Computed values

[r2SCAN, for the best-conducting or the mean polarisation] cubic NiZn3 (space group Fm-3m): energy of the lowest plasmon for the best-conducting or the mean polarisation = 13.01 eV
[PBE, for the best-conducting or the mean polarisation] orthorhombic Zr3Ru2Pd (space group Cmmm), wavelength: 633, thickness: 10: energy of the lowest plasmon for the best-conducting or the mean polarisation = 11.47 eV
[r2SCAN, for the best-conducting or the mean polarisation] hexagonal Mg3Hg (space group P6_3/mmc): energy of the lowest plasmon for the best-conducting or the mean polarisation = 10.32 eV
[r2SCAN, for the best-conducting or the mean polarisation] Ti2Ag2Al (space group I4/mmm) (remark: above a zero of ε1 at 0.79 eV that is too damped to count): energy of the lowest plasmon for the best-conducting or the mean polarisation = 11.99 eV